Calculations on an isolated slab with 7 metal-atom layers built from bulk P21/c ZrO2 in the (101) orientation (uncovered surfaces) with one-shot HSE06 on r2SCAN+rVV10 orbitals and geometries (remark: this method missed its lab check; the k-mesh can miss a band edge) yield a mean bulk-based ionization potential (IP) of the top and bottom surfaces of 6.96 eV. Calculations on an isolated slab with 6 metal-atom layers built from bulk P21/c HfO2 in the (100) orientation (1 O replaced by 2 Cl apiece on each surface per 27 Å² cell) with one-shot HSE06 on r2SCAN+rVV10 orbitals and geometries (remark: this method missed its lab check; the k-mesh can miss a band edge) yield a mean bulk-based ionization potential (IP) of the top and bottom surfaces of 9.36 eV. With r2SCAN+rVV10, we obtain for a substrate-free TiO2 film (tetragonal rutile, P42/mnm) with (110) orientation and 3 layers of cations (uncovered surfaces) (remark: the same calculation in HSE06 missed its lab check; the k-mesh can miss a band edge) a mean bulk-based ionization potential (IP) of the top and bottom surfaces of 7.66 eV. Calculations on a free-standing (110) film of 6 cation layers cut from tetragonal (P42/nmc) Hf0.5Zr0.5O2 (indexed on a 3.6 × 3.6 × 5.2 Å cell, Hf and Zr in alternate planes, with 2 × (O replaced by 2 F) on each face per 26 Å² cell) with one-shot HSE06 on r2SCAN+rVV10 orbitals and geometries (remark: not checked against measurements; it may have no barrier to the lower form; only metastable; the k-mesh can miss a band edge) yield an E_vac − E_VBM averaged over both surfaces of 8.79 eV, a χ (mean of both faces) of 2.79 eV and a calculated bandgap (counting any surface states) of 6.0 eV. With r2SCAN+rVV10, we obtain for a free-standing (10-10) film of 6 cation layers cut from wurtzite (P63mc) AlN (2×1 cell, with 1 NH3 taken up on each face per 31 Å² cell) (remark: the same calculation in HSE06 missed its lab check; sensitive to the arrangement of H; the k-mesh can miss a band edge) a mean bulk-based ionization potential (IP) of the top and bottom surfaces of 4.51 eV. With one-shot HSE06 on r2SCAN+rVV10 orbitals and geometries, we obtain for an isolated slab with 6 metal-atom layers built from bulk P21/c HfO2 in the (-111) orientation (scandium doping in the second cation plane, 2 Sc in place of Hf plus 1 O vacancy per 44 Å², bare surfaces) (remark: not checked against measurements; the k-mesh can miss a band edge) a depth of the valence band maximum below the vacuum level of the face near the dopants of 7.63 eV, an ionization energy at the surface far from the dopants of 7.60 eV, an electron affinity E_ea of the film face nearer the dopant atoms of 2.74 eV, an electron affinity of the far surface of 2.72 eV and a calculated bandgap (counting any surface states) of 4.9 eV. With r2SCAN+rVV10, we obtain for free-standing α-Al2O3 in the corundum structure (R-3c, (01-12) slab, thickness = 8 cation layers) (Miller indices referred to a 4.8 × 4.8 × 13.0 Å cell, 1 HCl adsorbed per 24 Å² surface cell on each side) (remark: the same calculation in HSE06 missed its lab check; sensitive to the arrangement of H; the k-mesh can miss a band edge) a mean bulk-based ionization potential (IP) of the top and bottom surfaces of 9.11 eV.